Simulation summary

Crystal; Symmetry; Case; Functional; Result
MnSnPb; #46; -; PBEsol; computed energy gap 0.00 eV
Cd2Hg2ZnSe5; #119; -1% uniaxial strain along [001]; Stillinger-Weber (force field); cell volume per atom 26.7 Å³/atom
Mn3Pt2PdNi2; #47; -; r²SCAN; net magnetization 1.71 μ_B/atom
Co7Al; Fm-3m; +1.5% biaxial strain in the (001) plane; PET-OMat-S (machine-learned potential); "strain energy 2.498 meV per atom; avg. in-plane stress (+ = tension) 2.228 GPa"
Y2Hf2Rh3; #166; -; PBEsol+DMFT; "largest screened d-shell local moment in the paramagnetic phase 0.000 μB; instantaneous d-shell moment (maximum over sites) 1.227 μB; quasiparticle mass renormalization 1.020"
H8Ni3P2O12; P21/c; -; CHGNet 0.3.0 (machine-learned potential); cell volume per atom 8.6 Å³/atom
In8N7Sb; #115; -; PBEsol; E_form 0.16 eV/atom
Ag12Sn2BiSb; I4/mmm; -; MACE-MPA-0 (machine-learned potential); E_form 0.01 eV/atom